## Ag3Zn6Ga2BO12 (I222)
DFT-PBEsol results
ΔH_mix relative to AgZn2BO4 (I-42m) and AgZn2GaO4 (I-42m): 6.818 meV per atom